Calculated properties

We ran DFT-PBEsol on a neutral Se vacancy (site 1 of 2) in lithium aluminum selenide in #33 (32-site supercell, all Δμ = 0 relative to the elemental phases) and found that its defect formation enthalpy ΔHf is 3.16 eV.